Q: What does r2SCAN+rVV10 give for C14H13NO4S [P-1]?
A: The n(N 2p) per atom summed over filled states is 4.0, the centroid of the occupied N 2p PDOS (E_VBM = 0) is -5.03 eV, the n(S 3p) per atom summed over filled states is 1.5 and the centroid of the occupied S 3p PDOS (E_VBM = 0) is -7.28 eV.

Q: What does DFT (r2SCAN) give for FeSiB [C2/m]?
A: The n(Fe 3d) per atom summed over filled states is 6.9, the occupied Fe 3d band center relative to the Fermi level is -2.98 eV, the n(Si 3p) per atom summed over filled states is 2.6, the occupied Si 3p band center relative to the Fermi level is -5.60 eV, the n(B 2p) per atom summed over filled states is 2.7 and the occupied B 2p band center relative to the Fermi level is -5.15 eV.

Task: estimate the r2SCAN+U+rVV10 result for CoTlSbCl6 [P312].
Answer: n(Tl 6s) per atom summed over filled states 2.0, centroid of the occupied Tl 6s PDOS (E_VBM = 0) -3.30 eV, n(Tl 6p) per atom summed over filled states 0.7, n(Co 3d) per atom summed over filled states 7.2, centroid of the occupied Co 3d PDOS (E_VBM = 0) -3.69 eV and n(Sb 5s) per atom summed over filled states 2.0

Q: What does DFT (r2SCAN) give for AuCuRb2H6 [I4/mmm]?
A: The n(Rb 4p) per atom summed over filled states is 6.0, the centroid of the occupied Rb 4p PDOS (E_VBM = 0) is -11.20 eV, the n(Cu 3d) per atom summed over filled states is 9.8, the centroid of the occupied Cu 3d PDOS (E_VBM = 0) is -1.46 eV, the n(Au 5d) per atom summed over filled states is 9.5 and the centroid of the occupied Au 5d PDOS (E_VBM = 0) is -5.05 eV.